Calculated properties

InGaZnO<sub>4</sub> in the amorphous phase, Zn atom (bonded to 4 O; 3.32 Å from the defect) at an O vacancy (charge +2; the missing O was bonded to 2 In, 1 Ga and 1 Zn; nearest metals In at 2.3 Å, Zn at 2.4 Å, In at 2.5 Å, Ga at 2.8 Å and Zn at 3.3 Å) by r2SCAN (remark: such values missed their lab check; a learned potential made the glass; the sign means little, as η is near 1) → electric quadrupole interaction constant C_Q(⁶⁷Zn) -21.9 MHz, asymmetry parameter of the nuclear quadrupole interaction 0.92